Formula	Case	Functional	Remark	Oxygen-17 quadrupolar coupling C_Q [MHz]
amorphous InGaZnO4	O atom (bonded to 2 Ga and 1 Zn; 2.81 Å from the defect) at an O vacancy holding one H (charge -1; as H on metal; the missing O was bonded to 1 In, 2 Ga and 1 Zn; nearest metals Ga at 2.0 Å, Zn at 2.0 Å, Ga at 2.2 Å, In at 2.4 Å and Zn at 3.3 Å)	LAK on r2SCAN geometries	such values missed their lab check; a learned potential made the glass; it may ionize in a larger cell; metals trap two of the electrons, and in HSE06 such forms are almost never as stable as charge +1	4.07